| Formula | Symmetry | Method | Result |
|---|---|---|---|
| Hf₃Se₄ | C2/m | DFT (r2SCAN) | imaginary part of the dielectric constant due to interband transitions at 0.5 eV 31; imaginary part of the dielectric constant due to interband transitions at 0.75 eV 29; imaginary part of the dielectric constant due to interband transitions at 1 eV 21; imaginary part of the dielectric constant due to interband transitions at 1.25 eV 18; imaginary part of the dielectric constant due to interband transitions at 1.5 eV 12; imaginary part of the dielectric constant due to interband transitions at 2 eV 4.3 |
| PtTa₂Se₄S₂ | C2/m | r2SCAN+rVV10 | imaginary part of the dielectric constant due to interband transitions at 0.5 eV 10; imaginary part of the dielectric constant due to interband transitions at 0.75 eV 6.3; imaginary part of the dielectric constant due to interband transitions at 1 eV 4.2; imaginary part of the dielectric constant due to interband transitions at 1.25 eV 2.9; imaginary part of the dielectric constant due to interband transitions at 1.5 eV 3.8; imaginary part of the dielectric constant due to interband transitions at 2 eV 5.6 |
| ZnPt₆Ba₂As | C2/m | DFT (r2SCAN) | imaginary part of the dielectric constant due to interband transitions at 3 eV 13; imaginary part of the dielectric constant due to interband transitions at 5 eV 5.1 |
| ScPt | Cmcm | DFT (r2SCAN) | imaginary part of the dielectric constant due to interband transitions at 0.5 eV 49; imaginary part of the dielectric constant due to interband transitions at 0.75 eV 32; imaginary part of the dielectric constant due to interband transitions at 1 eV 22; imaginary part of the dielectric constant due to interband transitions at 1.25 eV 20; imaginary part of the dielectric constant due to interband transitions at 1.5 eV 16; imaginary part of the dielectric constant due to interband transitions at 2 eV 18 |
| CaRh4P2 | P42/mnm | DFT (r2SCAN) | imaginary part of the dielectric constant due to interband transitions at 3 eV 10; imaginary part of the dielectric constant due to interband transitions at 5 eV 5.8 |
| AuCu₄Mg | F4̄3m | DFT (r2SCAN) | imaginary part of the dielectric constant due to interband transitions at 3 eV 9.0; imaginary part of the dielectric constant due to interband transitions at 5 eV 2.8 |
| Hg₂RhMg₂ | I4/mmm | DFT (r2SCAN) | imaginary part of the dielectric constant due to interband transitions at 0.5 eV 32; imaginary part of the dielectric constant due to interband transitions at 0.75 eV 34; imaginary part of the dielectric constant due to interband transitions at 1 eV 44; imaginary part of the dielectric constant due to interband transitions at 1.25 eV 38; imaginary part of the dielectric constant due to interband transitions at 1.5 eV 29; imaginary part of the dielectric constant due to interband transitions at 2 eV 18 |
| V5Cr4Ni | P4/mmm | DFT (r2SCAN) | imaginary part of the dielectric constant due to interband transitions at 0.5 eV 77; imaginary part of the dielectric constant due to interband transitions at 0.75 eV 38; imaginary part of the dielectric constant due to interband transitions at 1 eV 29; imaginary part of the dielectric constant due to interband transitions at 1.25 eV 23; imaginary part of the dielectric constant due to interband transitions at 1.5 eV 20; imaginary part of the dielectric constant due to interband transitions at 2 eV 23 |
| Cu₂CsSe₂ | I4/mmm | DFT (r2SCAN) | imaginary part of the dielectric constant due to interband transitions at 0.5 eV 14; imaginary part of the dielectric constant due to interband transitions at 0.75 eV 3.2; imaginary part of the dielectric constant due to interband transitions at 1 eV 0.47; imaginary part of the dielectric constant due to interband transitions at 1.25 eV 0.34; imaginary part of the dielectric constant due to interband transitions at 1.5 eV 0.26; imaginary part of the dielectric constant due to interband transitions at 2 eV 1.7 |
| SnNi₅B | P4/mmm | DFT (r2SCAN) | imaginary part of the dielectric constant due to interband transitions at 3 eV 9.7; imaginary part of the dielectric constant due to interband transitions at 5 eV 7.1 |
| AlZn₈Cu₆ | R3̄ | DFT (r2SCAN) | imaginary part of the dielectric constant due to interband transitions at 0.5 eV 57; imaginary part of the dielectric constant due to interband transitions at 0.75 eV 23; imaginary part of the dielectric constant due to interband transitions at 1 eV 9.2; imaginary part of the dielectric constant due to interband transitions at 1.25 eV 6.8; imaginary part of the dielectric constant due to interband transitions at 1.5 eV 19; imaginary part of the dielectric constant due to interband transitions at 2 eV 14 |
| Mg₄Sr | I4/m | DFT (r2SCAN) | imaginary part of the dielectric constant due to interband transitions at 3 eV 4.4; imaginary part of the dielectric constant due to interband transitions at 5 eV 1.2 |